First-principles data

InGaZnO4 in the amorphous state, Ga atom (neighbours O at 1.81, 1.85 and 1.88 Å; H at 1.60 Å; nearest metal Ga at 2.90 Å; 1.6 Å from the defect) at an O vacancy holding one H (charge +1; as H on metal; the missing O was bonded to 1 In, 2 Ga and 1 Zn; nearest metals Ga at 1.8 Å, Zn at 2.1 Å, In at 2.3 Å, Ga at 2.3 Å and Ga at 3.4 Å) by LAK on r²SCAN geometries (remark: such values missed their lab check; a learned potential made the glass) -> nuclear quadrupole coupling constant C_Q of ⁷¹Ga 8.5 MHz, EFG tensor asymmetry 0.44
electron-impact fragmentation of Te(SiH3)2 gas into the anion Te(SiH3)⁻ and the cation SiH3⁺ by CCSD(T)//ωB97X-D3(BJ) (remark: not checked against measurements) -> thermochemical onset at 0 K 8.36 eV
a-SiO2 surface, OH coverage 4.1 nm⁻², etch step (*O)2SiF2 + HCl(g) → (*O)SiClF2 + *OH (HCl breaking the Si-O back bond; once the site has reacted with 1 HF), Si site with initial d(Si–F) = 1.57, 1.58 Å and d(Si–O) = 1.59, 1.61 Å, 1.45 nm² supercell by r²SCAN+rVV10 (remark: not checked against measurements; one patch of a glass that a learned potential made; one site of one small amorphous model; the surface is metastable, as it has a lower form) -> E_ads of the reactant prior to reaction (more negative = stronger binding) -0.42 eV, reaction energy from the separated reactants to the product -0.03 eV, E_rxn at the lowest-energy site found, separated reactants → product -0.13 eV
amorphous In-Ga-Zn-O (In:Ga:Zn = 5:1:3), O atom (bonded to 2 In and 2 Zn at 2.00 to 2.18 Å), quenched sample no. 1, free of defects by HSE06 on r²SCAN geometries (remark: such values missed their lab check; a learned potential made the glass) -> ¹⁷O C_Q 1.03 MHz
copper (Cu), point defect Au(Cu) by r2SCAN (remark: the same calculation in PBEsol missed its lab check) -> principal value of the isotropic elastic dipole tensor, P (positive = expansive) 7.1 eV
aluminium nitride (AlN), point defect Si(N), charge +2, spin 3/2, about C3v symmetry, nucleus: Si with 4 Al at 2.39 to 2.42 Å, part of the defect and with the most spin by HSE06 (remark: the isotropic part lacks core polarization) -> Si-29 contact hyperfine constant -29.0 MHz, ²⁹Si dipolar hyperfine coupling T (A∥ = a_iso + 2T) 0.64 MHz
gaseous CuI, name: copper monoiodide by B2GP-PLYP-D3(BJ)//ωB97X-D3(BJ) (remark: not checked against measurements; probably a little low, as the bonds to iodine come out too short) -> EA (vertical) 1.29 eV, E(neutral) − E(anion) at the anion's equilibrium geometry 1.46 eV
a shorted capacitor of wurtzite Al0.67Sc0.33N (0001) between Ti-ended TiN(111) electrodes, 8 cation planes thick, ordered alloy with zigzag chains of the rarer cation, rock-salt TiN strained to fit the film, abrupt single-domain model, with 2/3 N added for each outermost cation at its top interface, polarized toward the top interface by r²SCAN+rVV10 (remark: the same calculation in HSE06 missed its lab check; the electrode is strained by up to 5.6%) -> electron Schottky barrier height with polarization pointing away from the interface 0.62 eV, electron Schottky barrier height with polarization pointing toward the interface 1.76 eV, p-type Schottky barrier with polarisation pointing away from the interface 2.72 eV, hole barrier height for polarization directed toward the interface 1.57 eV
Sc3Ni4Ge4 (space group Immm, no. 71), r2SCAN-relaxed structure, a < b < c by HSE06 -> (ρ₀λ)_a, constant mean free path 19.0 ×10⁻¹⁶ Ω m², resistivity–mean free path product for transport along b, constant-λ approximation 36.5 ×10⁻¹⁶ Ω m², (ρ₀λ)_c, constant mean free path 33.6 ×10⁻¹⁶ Ω m², resistivity-mean free path product ρλ in the constant-λ approximation (from the orientationally averaged conductivity) 27.3 ×10⁻¹⁶ Ω m²
bare Ru(0001), reaction HfCp(NMe2)3 → C11H22HfN3* + H* (by C-H scission; HfCp(NMe2)3 = (cyclopentadienyl)tris(dimethylamido)hafnium) at a full inhibitor layer of ethanethiol (bound by EtSH → C2H5S* + ½ H2; 6.3 per nm²), 1.57 nm² cell, gas at 10 Pa by transition-state theory on rev-vdW-DF2//r²SCAN+rVV10 (remark: not checked against measurements; a product has no bond to the surface, and might desorb; an unconfirmed saddle; assumes that the H is carried off; with estimated vibrations) -> log10(r_net / s⁻¹) per site at 150 °C, competing reactions neglected -33.3, log10(r_net / s⁻¹) per site at 250 °C, competing reactions neglected -28.3, log10(r_net / s⁻¹) per site at 350 °C, competing reactions neglected -24.8
Sb-doped SiGe (F-43m, 3.7×10²⁰ cm⁻³, 1.56% of Ge sites substituted), chemically ordered alloy, periodic neutral impurities, r2SCAN lattice of the undoped host, spin-orbit coupling neglected by HSE06 on r²SCAN geometries (remark: not checked against measurements) -> doped-to-undoped band velocity ratio at the Fermi surface, corrected for supercell band folding 1, unfolded-band spectral weight at kF 96 %, Sb-projected weight of the band at EF 3.3 %, pre-doping band weight on the replaced atom at EF 0.8 %
Ru on Ta's site in amorphous Ta40W35Si25, mean over sites by RPBE on r²SCAN geometries (remark: not checked against measurements; a learned potential made the glass; only 2 sites gave a value) -> ΔE_sub, reference: bulk Ru, bulk Ta -0.02 eV
B-niobia (space group C2/c, no. 15), point defect W(Nb) by HSE06 (remark: a lower state may be missing; a charge may not be stable; a further charge may be stable) -> lowest stable defect charge state -1 e
Br⁻ + SnBr⁺ ion-pair channel of gas-phase SnBr2 under electron impact by ωB97M-V//ωB97X-D3(BJ) (remark: not checked against measurements) -> thermochemical onset at 0 K 7.11 eV
gaseous TiClBr, name: bromochlorotitanium by PBE0-D3(BJ)//ωB97X-D3(BJ) -> vertical ionisation energy (VIE) 8.34 eV
SiMe4 adsorbed on Si(100)-(2×1), with one OH and one H on each dimer, and every OH on the same side of the row, coverage 0.85 per nm², intact by r²SCAN+rVV10 -> net QTAIM charge of the adsorbate 0.01 e, vacuum level shift ΔE_vac due to adsorption -0.07 eV